GaHg2AgTe4 in I-42m by G0W0 from HSE06 with spin-orbit coupling → inversion energy by G0W0 (negative if inverted) 0.49 eV, margin of the class by G0W0 0.49 eV, lasting inversion energy by G0W0 0.49 eV
Bi2Sb4Te3 in P-3m1, start: HSE06 by G0W0 from HSE06 with spin-orbit coupling → inversion energy by G0W0 (negative if inverted) -0.96 eV
In2CaAs2 in R-3m by G0W0 from HSE06 with spin-orbit coupling → inversion energy by G0W0 (negative if inverted) 0.69 eV, margin of the class by G0W0 0.69 eV, lasting inversion energy by G0W0 0.69 eV
CdLaAsO in P4/nmm by G0W0 from HSE06 with spin-orbit coupling → inversion energy by G0W0 (negative if inverted) 2.07 eV, margin of the class by G0W0 2.07 eV
gray arsenic by G0W0 from HSE06 with spin-orbit coupling → inversion energy by G0W0 (negative if inverted) -2.10 eV, margin of the class by G0W0 0.47 eV, lasting inversion energy by G0W0 -0.47 eV
GaSbTe in R-3m by G0W0 from HSE06 with spin-orbit coupling → inversion energy by G0W0 (negative if inverted) 0.61 eV, margin of the class by G0W0 0.61 eV
TlSbTe2 in R-3m by G0W0 from HSE06 with spin-orbit coupling → inversion energy by G0W0 (negative if inverted) 0.12 eV, margin of the class by G0W0 0.12 eV, lasting inversion energy by G0W0 0.12 eV
HgGeSe in P21/m by G0W0 from HSE06 with spin-orbit coupling → inversion energy by G0W0 (negative if inverted) 0.25 eV, margin of the class by G0W0 0.25 eV